crystal; system; theory; remark; quadrupole coupling C_Q of ¹⁷O [MHz]
amorphous InGaZnO4 (cooled at 3 K/ps); "O atom (bonded to 1 In, 1 Ga and 2 Zn; 2.91 Å from the defect) at an O vacancy holding one H (charge +1; as H on metal; the missing O was bonded to 1 In, 1 Ga and 2 Zn; nearest metals Zn at 1.8 Å, In at 2.2 Å, Zn at 2.3 Å, Zn at 3.0 Å and Ga at 3.1 Å)"; LAK on r2SCAN geometries; "such values missed their lab check; a learned potential made the glass"; -1.22